DFT results

| formula | symmetry | case | theory | largest spin moment on one atom [μB] |
|---|---|---|---|---|
| Ba3TaTi2O9 | P4/mmm, tetragonal | -4.5% [100] uniaxial strain | PBEsol | 0.006 |
| Cr2TaNbO8 | Imm2, orthorhombic | - | SCAN | 2.802 |
| MnFeBr4 | - | nanosheet, uniaxially strained in-plane by +4%, normal to a shortest lattice vector | HSE06 | 4.523 |
| ZrMoS4 | P2/m, monoclinic | - | HSE06 | 1.341 |